GGA-PBEsol predicts that BaAl2S4 [Cccm] (remark: without LO-TO splitting) has a highest phonon wavenumber at q = 0 (without LO–TO splitting) of 509 cm^-1. GGA-PBEsol gives NiCuTe [#216] (under 5 GPa pressure) (remark: without LO-TO splitting) a highest phonon wavenumber at q = 0 (without LO–TO splitting) of 244 cm^-1. r2SCAN meta-GGA predicts that Cs2VOF5 [I4mm] (remark: without LO-TO splitting) has a highest phonon wavenumber at q = 0 (without LO–TO splitting) of 963 cm^-1. PET-OMat-S (machine-learned potential) predicts that MoInZn<sub>2</sub> [#123] (remark: without LO-TO splitting) has a highest phonon wavenumber at q = 0 (without LO–TO splitting) of 210 cm^-1. vdW-DF-cx predicts that SrSnS<sub>3</sub> [#12] (remark: without LO-TO splitting) has a highest phonon wavenumber at q = 0 (without LO–TO splitting) of 344 cm^-1. GAM gives K<sub>2</sub>Na<sub>2</sub>MgZn<sub>3</sub>P<sub>4</sub> [#42] (+3% strain applied along the [100] axis) (remark: without LO-TO splitting) a highest phonon wavenumber at q = 0 (without LO–TO splitting) of 322 cm^-1. r2SCAN meta-GGA gives ferroelectric orthorhombic ZrO<sub>2</sub> (-0.5% equibiaxial strain in (010)) (remark: without LO-TO splitting) a highest phonon wavenumber at q = 0 (without LO–TO splitting) of 725 cm^-1. Measurements on unstrained ZrO2 (monoclinic, P21/c) find a highest zone-centre phonon of 757 cm⁻¹ (highest Raman-active mode, Raman spectroscopy). MACE-MPA-0 (machine-learned potential) gives Zn2IBr3 [P-4m2] (remark: without LO-TO splitting) a highest phonon wavenumber at q = 0 (without LO–TO splitting) of 128 cm^-1. GGA-PBEsol gives TiZr<sub>2</sub>N [#71] (remark: without LO-TO splitting) a highest phonon wavenumber at q = 0 (without LO–TO splitting) of 643 cm^-1. MACE-MPA-0 (machine-learned potential) gives BSiAsN<sub>4</sub> [#146] (remark: without LO-TO splitting) a highest phonon wavenumber at q = 0 (without LO–TO splitting) of 967 cm^-1. GGA-PBEsol predicts that SrMgAu2Sn2 [P-3m1] (on the lattice of SrMgAu2Ga2) (remark: without LO-TO splitting) has a highest phonon wavenumber at q = 0 (without LO–TO splitting) of 240 cm^-1. HSE06 hybrid DFT gives Cu<sub>2</sub>Sn [#225] (remark: without LO-TO splitting) a highest phonon wavenumber at q = 0 (without LO–TO splitting) of 184 cm^-1. HSE06 hybrid DFT gives MgZr<sub>3</sub>N [#47] (-1.2% strain applied along the [100] axis) (remark: without LO-TO splitting) a highest phonon wavenumber at q = 0 (without LO–TO splitting) of 603 cm^-1. r2SCAN meta-GGA gives Mg<sub>5</sub>CdTe<sub>6</sub> [#157] (remark: without LO-TO splitting) a highest phonon wavenumber at q = 0 (without LO–TO splitting) of 262 cm^-1. GGA-PBEsol gives In<sub>2</sub>GaAlSe<sub>4</sub> [#5] (remark: without LO-TO splitting) a highest phonon wavenumber at q = 0 (without LO–TO splitting) of 359 cm^-1. r2SCAN meta-GGA gives TiIrCoGe [#119] (-1% strain applied along the [001] axis) (remark: without LO-TO splitting) a highest phonon wavenumber at q = 0 (without LO–TO splitting) of 295 cm^-1.